First-principles data

Formula & Space group & System & Method & Quadrupole coupling eQVzz/h of ²⁷Al [MHz] & Net spin on the atom (in its Voronoi cell) [electrons] \\
\hline
alpha-Al2O3 & - & point defect Ag(i), charge +2, spin 1/2, about Ci symmetry, nucleus: Al with 6 O at 1.82 to 1.99 Å, 3.71 Å from the atom with the most spin, mean of 2 alike & DD-PBE0 on HSE06 geometries & -3.03 & 0.002 \\
wurtzite AlN & P63mc & S(N)–Zr(Al) pair, charge 0, spin 1, about C3v symmetry, nucleus: Al with 4 N at 1.87 to 1.96 Å, 2.76 Å from the atom with the most spin, mean of 3 alike & PBEsol on HSE06 geometries & -4.00 & 0.053 \\